Task: estimate the DFT (r2SCAN) result for PdPtCuIn [I-4m2].
Answer: elastic constant (C11) 223 GPa, elastic constant (C12) 140 GPa, elastic constant (C13) 151 GPa, elastic constant (C33) 218 GPa, elastic constant (C44) 75.5 GPa and elastic constant (C66) 73.4 GPa